Crystal  Case  Method  Remark  Result
clean TiN(100)  reaction Ru(tmm)(CO)3 → Ru(tmm)(CO)2* + CO* (Ru(tmm)(CO)3 = tricarbonyl(trimethylenemethane)ruthenium) at a full inhibitor layer of phenylphosphonic acid (bound by PhPO3H2 → PC6H6O3* + ½ H2; 4.5 per nm²), cell footprint 1.78 nm², gas pressure set to 10 Pa  transition-state theory on rev-vdW-DF2//r2SCAN+rVV10  not checked against measurements; from a constrained structure, not a true saddle; its electronic state is in doubt; with estimated vibrations  Arrhenius activation energy for reaction from the adsorbed state (250 °C) 4.53 eV; log10 of the first-order rate constant for reaction of the adsorbed species, in s⁻¹, at 250 °C -32.4
clean Cu(111)  reaction [C6H5FN]* + HfCl4 → Cl* + [C6H5FN]HfCl3 at a full inhibitor layer of FC6H4NH2 (bound by FC6H4NH2 → C6H5NF* + ½ H2; 5.4 per nm²), less one molecule per cell,, cell footprint 1.48 nm², gas pressure set to 10 Pa  transition-state theory on r2SCAN+rVV10  not checked against measurements; a lower path may exist; from a constrained structure, not a true saddle; the top may be a constrained point on the way into the layer; with estimated vibrations  Arrhenius activation energy for reaction from the adsorbed state (250 °C) 1.24 eV; log10 of the pre-exponential factor for the reaction from the adsorbed state in s⁻¹ at 250 °C 13.5; log10 of the first-order rate constant for reaction of the adsorbed species, in s⁻¹, at 250 °C 1.6; log10 of the reaction probability at 250 °C -11.3